Calculated properties

Ba₃As₂O₈(01-15) (R-3m)/AgInS₂(103) (I-42d) interface | r2SCAN+rVV10 with HSE06 band edges | barrier height for holes going from Ba₃As₂O₈ to AgInS₂: -2.74 eV | barrier height for electrons going from AgInS₂ to Ba₃As₂O₈: 2.07 eV
PtP₂(110) (Pa-3)/Cu₂O(110) (Pn-3m) interface | r2SCAN+rVV10 with HSE06 band edges | barrier height for holes going from PtP₂ to Cu₂O: 0.195 eV | barrier height for electrons going from Cu₂O to PtP₂: 0.000584 eV